| formula | space group | theory | volume [Å^3/atom] |
|---|---|---|---|
| Mg2Cd3S4Se | R3m | PBEsol | 24.5 |